Simulation summary

Q: What does HSE06 give for Ga on In's site near the interface of amorphous HfO2 on amorphous In2O3 (3.1 Å into the amorphous In2O3 from interface 1) (remark: one site in one model; one charge is only metastable; the glass itself may hold the carrier; this method missed its lab check)?
A: The (+2/+1) charge transition level above the VBM of amorphous In2O3 is 2.17 eV.